At the HSE06 level, AgAuNiSn (P3m1) (at 10 GPa) (remark: doubtful) shows a ⟨v$_{F}$⟩ of 5.686 10⁵ m/s.
At the LDA level, ScWB2 (Amm2) (remark: doubtful) shows a ⟨v$_{F}$⟩ of 4.648 10⁵ m/s.
At the PBEsol level, HfPo (F-43m) (remark: doubtful) shows a ⟨v$_{F}$⟩ of 2.402 10⁵ m/s.
At the PBEsol level, tetragonal AgCu$_{2}$Sb (P4/mmm, No. 123) (remark: doubtful) shows a ⟨v$_{F}$⟩ of 9.691 10⁵ m/s.